[r2SCAN] diamond cubic Si (space group Fd-3m), In on Si's site next to S on Si's site, net spin 0 μB at charge +1 and 1 μB at charge 0: mass-weighted displacement ΔQ between the charge states (+1/0) = 1.04 amu^½ Å, largest displacement of an atom between the charge states (+1/0) = 0.07 Å
[HSE06] 4H-carborundum, vanadium-for-Si substitution complexed with a vacant C site, on the hexagonal site of C and the hexagonal site of Si, net spin 2 μB at charge +1 and 1 μB at charge 0 (remark: the spin is unsure): mass-weighted displacement ΔQ between the charge states (+1/0) = 1.52 amu^½ Å, largest displacement of an atom between the charge states (+1/0) = 0.12 Å